First-principles data

Crystal	Space group	Case	Theory	Result
H₂FeO₂	-	ultrathin sheet	WC	largest single-site spin moment (m_max) 3.535 μ_B
Fe₃Co₂Pd	No. 164	-	PBE	magnetization M 2.06 Bohr magnetons per atom
Re₃Ga	No. 63	-	r2SCAN	volumetric mass density 17.61 g/cm3; average nearest-neighbor distance 2.619 Å; unit-cell parameter a 2.813 Å; cell parameter along the b axis 11.35 Å; length of lattice vector c 7.429 Å; average distance from the Ga site to its 6 nearest neighbors 2.644 Å
Cs₃MnBr₅	No. 140	-	PBEsol	largest single-site spin moment (m_max) 4.180 μ_B